Calculated properties

According to DFT (LDA), perovskite BaTiO3 with 1 N for O and 1 F for O in 8 formula units (lowest arrangement found, stress-free, space group Cm) (remark: not checked against measurements) has a calculated band gap of 1.7 eV.
At the DFT-PBEsol level, Sr4Ti3O10 in the Ruddlesden-Popper structure with lanthanum on strontium sites and aluminum on titanium sites (1 La and 1 Al in 2 formula units) (most stable configuration found, fully relaxed cell, C2 symmetry) (remark: not checked against measurements; its symmetry isn't settled) shows a calculated band gap of 1.9 eV.
At the HSE06 on r2SCAN+rVV10 geometries level, ZrO2 (polar orthorhombic Pca2₁) doped with Y on 6.25% of the cation sublattice and charge-balanced by vacancies on 1.56% of O sites (+1% biaxial strain relative to the polar phase's (001) plane, lowest-energy orientation for this phase, one Zr30Y2O63 SQS cell) (remark: not checked against measurements) shows a calculated band gap (counting any defect levels) of 4.9 eV.
At the DFT-PBEsol level, oxygen-deficient antipolar Pbca HfO2 with cation fractions of 12.5% Gd and 6.25% Ti compensated by vacancies at 3.12% of the oxygen positions (zero external stress, random alloy modelled by one Hf26Gd4Ti2O62 SQS) (remark: not checked against measurements; 4f levels left out) shows a calculated band gap (counting any defect levels) of 3.2 eV.
At the DFT-r2SCAN level, wurtzite GaN with In on 16.7% of the cation sites ((0001) film at -1% biaxial strain, one quasi-random Ga40In8N48 cell) (remark: the same calculation in HSE06 missed its lab check) shows a calculated band gap (counting any defect levels) of 1.8 eV.
At the DFT-HSE06 level, wurtzite ZnO alloyed with Be at 25% of the cation sites (zero external stress, random alloy modelled by one Zn36Be12O48 SQS) (remark: this method missed its lab check) shows a calculated band gap (counting any defect levels) of 3.4 eV.
According to r2SCAN+rVV10, polar orthorhombic (Pca21) Hf0.5Zr0.5O2 with Sc on 12.5% of the cation sites and compensating vacancies on 3.12% of the O sites ((111) film at +2% biaxial strain, one quasi-random Hf14Zr14Sc4O62 cell) (remark: not checked against measurements; the polar phase is strongly distorted) has a calculated band gap (counting any defect levels) of 4.1 eV.
At the HSE06 on r2SCAN+rVV10 geometries level, Ti-doped t-HfO2 (P42/nmc, 6.25% Ti on cation sites) (+2% biaxial strain relative to the polar phase's (111) plane, lowest-energy orientation for this phase, one Hf30Ti2O64 SQS cell) (remark: not checked against measurements; the tetragonal cell is distorted, and is tetragonal only on average) shows a calculated band gap (counting any defect levels) of 5.0 eV.